{"compound": "C", "space_group": "Fd-3m, cubic", "system": "V_C, total magnetic moment 1 μB for q = +1 and 0 μB for q = 0", "method": "r2SCAN", "remark": "the spin is unsure; may be a broken-symmetry spin state; such energies were too low in their lab check", "vertical emission energy for radiative electron capture at charge state +1 [eV]": 3.87, "vertical photoionisation energy for electron release from charge state 0 [eV]": 4.07, "vertical emission energy for radiative hole capture at charge state 0 [eV]": 0.28, "E_opt (vertical), hole photoionization to the valence band from charge +1 [eV]": 0.48}
{"compound": "sinoite (Si2N2O)", "system": "(H_i–B_Si) defect complex, charge +1, spin 1/2, about C1 symmetry, nucleus: Si with 1 O at 1.61 Å and 3 N at 1.70 to 1.82 Å, 1.82 Å from the atom with the most spin", "method": "DD-PBE0 on HSE06 geometries", "remark": "the isotropic part lacks core polarization", "²⁹Si isotropic hyperfine coupling constant [MHz]": 27.6, "axial component b of the ²⁹Si hyperfine tensor (A∥ = a + 2b) [MHz]": 0.39}
{"compound": "monoclinic HfO2", "system": "(H_i–La_Hf) defect complex, M_tot = 1 μ_B at q = -1, M_tot = 0 μ_B at q = -2, metastable state at q = -1", "method": "HSE06", "remark": "one charge is never the lowest (negative U); such values missed their lab check", "Franck–Condon energy EFC in final charge state -1, from the ground-state geometry of initial charge state -2 [eV]": 1.57, "Huang–Rhys factor in charge state -1, starting from the geometry of charge state -2": 59, "effective vibrational energy ħΩ of the charge -1 state along the -1/-2 configuration coordinate [meV]": 23, "Franck–Condon energy EFC in final charge state -2, from the ground-state geometry of initial charge state -1 [eV]": 2.07, "Huang–Rhys factor in charge state -2, starting from the geometry of charge state -1": 64, "effective vibrational energy ħΩ of the charge -2 state along the -1/-2 configuration coordinate [meV]": 29}
{"compound": "reaction Ni(cyclo[CCHCHCHCH])(Cp)* → Ni(Cp)* + cyclo[CCHCHCHCH]* on Ni(111)", "method": "r²SCAN+rVV10//rev-vdW-DF2", "remark": "this method puts whole depositions too far uphill", "reaction energy for separately adsorbed reactants and products [eV]": 0.87}
{"compound": "gas-phase oxidative addition WCp2 + H2 → WH2Cp2", "method": "PBE0-D3(BJ)//ωB97X-D3(BJ)", "remark": "the same calculation in ωB97M-V missed its lab check on transition metals' reaction enthalpies; strong spin-orbit coupling is left out", "reaction enthalpy ΔHr (298 K) [kJ mol⁻¹]": -168.6}
{"compound": "RuSi", "space_group": "Pm-3m, cubic", "system": "S_i, P_S2 = 1 bar, solid solution only, compounds not considered", "method": "RPBE on rescaled r²SCAN geometries", "remark": "not checked against measurements; the small cell strains the interstitial, raising its energy", "base-10 logarithm of the solid solubility of sulfur at 100 °C in atoms per matrix atom": -83.3, "base-10 logarithm of the solid solubility of sulfur at 400 °C in atoms per matrix atom": -48.1, "base-10 logarithm of the solid solubility of sulfur at 800 °C in atoms per matrix atom": -31.8}
{"compound": "amorphous Si3N4 substrate covered with NH2 at 4.3 per nm² and NH at 4.3 per nm²", "system": "etch step (*N)2(*NH)Si(NH2) + HF(g) + HF(g) → (*N)(*NH)SiF(NH2) + *NH + HF(g) (HF breaking the Si-N back bond (to *N), with a second HF as the proton's relay), initial d(Si-N) = 1.71, 1.71, 1.81, 1.85 Å at the reacting Si, 1.81 Å bond broken, cell area 1.16 nm²", "method": "r²SCAN+rVV10", "remark": "this method missed its lab check on barriers; a higher saddle may lie on the way; its edge-sharing tetrahedra may be unusually reactive; one patch of a glass that a learned potential made; one site of one small amorphous model; the surface is metastable, as it has a lower form", "ΔE‡ measured from the separated reactants [eV]": -0.32, "reverse barrier from the adsorbed products [eV]": 1.49}
{"compound": "the reaction SiI3OC(CH3)(CHC(CH3)(O))* → acac* + SiI3* on Si-terminated PtSi(011) (axes b < a < c)", "system": "acac: acetylacetonate", "method": "optB88-vdW//rev-vdW-DF2", "remark": "not checked against measurements; a lower, chelated state may have been missed; a pose with a barely broken bond is lower", "reaction energy for separately adsorbed reactants and products [eV]": -0.21}
{"compound": "the reaction HCOOH* → HCOO* + H* on Ru(0001)", "method": "harmonic transition-state theory on r²SCAN+rVV10//rev-vdW-DF2", "remark": "the same calculation in rev-vdW-DF2 missed its lab check on barriers", "base-10 logarithm of the forward reaction rate constant in s⁻¹ at 200 °C": 11.6, "base-10 logarithm of the forward reaction rate constant in s⁻¹ at 300 °C": 11.9, "base-10 logarithm of the forward reaction rate constant in s⁻¹ at 400 °C": 12.1, "log₁₀(k_−1/s⁻¹), reverse step, per site with θ = 1 for each reacting adsorbate, T = 300 °C": 1.0, "log10 of the reactive sticking probability at 300 °C": 0.0}
{"compound": "protonolysis reaction WF6(g) + N2H4(g) → W(NH2NH)F5(g) + HF(g)", "method": "PW6B95-D3(BJ)//ωB97X-D3(BJ)", "remark": "the same calculation in ωB97M-V missed its lab check on transition metals' reaction enthalpies", "reaction enthalpy ΔHr (298 K) [kJ mol⁻¹]": 2.9}
{"compound": "NiSi", "space_group": "Pnma", "system": "free-standing 1.17 nm thick (010) film, 7 atomic layers, with 3.5 F atoms/nm² adsorbed in an ordered layer on the top face, 300 K, current along [001]", "method": "PBEsol on rescaled r²SCAN geometries", "remark": "not checked against measurements", "ballistic conductance per unit width [G₀/nm]": 6.25, "specific ballistic conductance Gb/A [×10¹⁵ S/m²]": 0.415, "per-area ballistic conductance ratio (G/A)/(G/A)_bulk": 0.812, "conductivity normalised by its bulk value at the same constant τ": 0.479, "ballistic conductance ratio G/G_clean (same crystallographic direction)": 0.909}
{"compound": "HfZrO4", "space_group": "Pc", "system": "N on O's site next to Si on Hf's site, an ordered alloy, in its lowest form at each charge", "method": "r2SCAN", "remark": "its two charges lie on unlike sites or axes; not checked against measurements", "(2+/−) level relative to the valence band maximum [eV]": 1.41, "dε(+2/-1)/dP, referenced to the VBM [meV/GPa]": 12, "∂(E_CBM − ε(+2/-1))/∂P [meV/GPa]": 1}
{"compound": "3C-SiC (F-43m) with Ga on 3.7% of the Si sites (1.8×10²¹ cm⁻³)", "system": "periodic array of neutral dopants, at the undoped r2SCAN lattice, no spin-orbit coupling", "method": "LAK on r²SCAN geometries", "remark": "not checked against measurements", "zone-folding-corrected Fermi velocity ratio vF(doped)/vF(undoped band)": 0.90, "unfolded spectral weight at the Fermi level [%]": 76, "Ga character of the band at the Fermi surface [%]": 7.6, "site-projected band weight at the Fermi surface (replaced atom, before doping) [%]": 1.0}
{"compound": "am-InGaZnO4", "system": "Zn atom (neighbours O at 1.92, 1.98 and 2.14 Å; H at 1.64 Å; nearest metal Zn at 2.72 Å; 1.64 Å from the defect) at an O vacancy holding one H (charge -1; as H on metal; the missing O was bonded to 2 In, 1 Ga and 1 Zn; nearest metals In at 1.6 Å, In at 2.0 Å, Zn at 2.2 Å, Ga at 3.3 Å and Ga at 3.4 Å)", "method": "r2SCAN", "remark": "not checked against measurements; a learned potential made the glass; metals trap two of the electrons, and in HSE06 such forms are almost never as stable as charge +1; without the cell's charged background, about 0.2 eV higher per unit of positive charge; with the core hole its sign may differ", "Zn 1s BE shift (initial state only) vs. mean Zn BE of the defect-free film [eV]": 0.42, "initial-state Zn 1s core-level binding energy shift relative to the same atom in the defect-free structure [eV]": 0.62}
{"compound": "gaseous Pd(hfac)2", "system": "name: bis(hexafluoroacetylacetonato)palladium", "method": "ωB97M-V//ωB97X-D3(BJ)", "positive-ion energy change on relaxing from the neutral's geometry [eV]": -0.26, "ΔE_relax (anion, neutral geometry → anion geometry) [eV]": -1.13}
{"compound": "MoSi2", "system": "step running along the [001] direction on the (110) facet, C11b structure, unreconstructed, one layer high, from the vicinal (530) surface with terraces 9.0 Å wide, mean over the Si atoms with 6 neighbours within 3.13 Å", "method": "PBEsol", "outward relaxation perpendicular to the vicinal surface relative to the bulk-terminated position [Å]": 0.00, "average bond length change relative to bulk [%]": -0.3}
{"compound": "single palladium adatom on one pseudomorphic layer of Pd on Cu(111)", "method": "PBEsol", "remark": "the same calculation in r2SCAN+rVV10 missed its lab check on metal adatoms; the adatom is metastable, as it's lower once it enters or rearranges the surface; the added element's arrangement is assumed", "energy change on adsorbing an isolated atom on the surface (negative if bound) [eV]": -3.032}
{"compound": "Si dangling bond back-bonded to two Si and one O near the interface of the HfO2/SiO2/Si(001) stack", "system": "0.6 Å into the Si from interface 1, the upper (001) face of Si against SiO2, total charge 0, reaction: Si-F + H2O → Si-OH + HF", "method": "HISS", "remark": "one path at one site in one model; not checked against measurements", "initial-state energy EIS referenced to the isolated neutral passivated dangling bond and H2O(g) [eV]": 1.19, "TS energy vs. isolated neutral passivated site + H2O(g) [eV]": 2.56, "energy of the final state with respect to the neutral passivated site alone and a free H2O molecule [eV]": -0.44}
{"compound": "•Si≡Si3 defect near the Si2N2O/Si(001) interface", "system": "1.0 Å into the Si from interface 2, total charge +1, reaction: Si-H + H on an anion → bare Si + H2", "method": "HISS", "remark": "one path at one site in one model; the H2 is bound to the site; the same calculation in HSE06 missed its lab check", "energy of the initial state with respect to a lone neutral dangling bond, a free H2 molecule and a hole at the Si VBM [eV]": -0.71, "TS energy vs. isolated DB⁰ + H2(g) + h⁺ at the Si VBM [eV]": 0.23, "relative energy of the final state (zero = isolated neutral dangling bond + H2 gas + hole at EV of Si) [eV]": -0.01}
{"compound": "interstitial O in amorphous In-Ga-Zn oxide (In:Ga:Zn = 1:1:2)", "system": "at a site where it rests at charge 0 as a peroxide ion, with O bonded to Ga at 1.89 Å, Ga at 1.97 Å, and O bonded to Zn at 2.10 Å, In at 2.14 Å", "method": "HSE06", "remark": "a learned potential made the glass; not checked against measurements, and a related check on crystals missed; a single hole may be bound too weakly; one site in one model; includes a lasting rearrangement of the glass", "U_eff [eV]": -0.69}
{"compound": "AlN (wurtzite), B content 4.17% of cation sites", "system": "σ = 0, monodomain, single SQS configuration, Al46B2N48", "method": "HSE06", "remark": "not checked against measurements", "piezoelectric stress coefficient e33 [C/m2]": 1.50, "piezoelectric stress coefficient e31 [C/m2]": -0.58, "piezoelectric stress coefficient e15 [C/m2]": -0.29, "e31,f [C/m2]": -1.01}
{"compound": "MoO(C6H6)* → MoO* + C6H6* on Mo(110)", "method": "harmonic transition-state theory on r²SCAN+rVV10//rev-vdW-DF2", "remark": "the same calculation in rev-vdW-DF2 missed its lab check on barriers; the saddle has no imaginary mode on a rigid slab", "base-10 logarithm of the forward reaction rate constant in s⁻¹ at 200 °C": 5.5, "base-10 logarithm of the forward reaction rate constant in s⁻¹ at 300 °C": 6.8, "base-10 logarithm of the forward reaction rate constant in s⁻¹ at 400 °C": 7.6, "log₁₀(k_−1/s⁻¹), reverse step, per site with θ = 1 for each reacting adsorbate, T = 300 °C": 9.4}
{"compound": "2H-AlN", "system": "(H_i–C_N) defect complex, charge -1, spin 1/2, about Cs symmetry, nucleus: Al with 3 N at 1.90 to 1.92 Å and 1 C at 1.92 Å, 3.64 Å from the atom with the most spin", "method": "r²SCAN on HSE06 geometries", "remark": "this charge is never the stable one", "aluminum-27 nuclear quadrupole coupling eQV_zz/h [MHz]": -5.27, "site spin magnetisation (Voronoi-cell integration) [electrons]": 0.067}
{"compound": "a-SiO2 (4.1 OH/nm²)", "system": "reaction O-[C4H12NSi]* + MoOF4 → O-MoOF3* + [C4H12NSi]F at a full inhibitor layer of bis(dimethylamino)dimethylsilane (bound by SiMe2(NMe2)2 + H* → SiC4H12N* + C2H7N; 2.1 per nm²), A = 1.45 nm², P = 10 Pa", "method": "transition-state theory on r²SCAN+rVV10", "remark": "not checked against measurements; one patch of a glass that a learned potential made; the slab has a lower form; with estimated vibrations", "log10(r_net / s⁻¹) per site at 250 °C, competing reactions neglected": -9.9, "log10(r_net / s⁻¹) per site at 400 °C, competing reactions neglected": -7.9, "log10(r_net / s⁻¹) per site at 550 °C, competing reactions neglected": -6.6}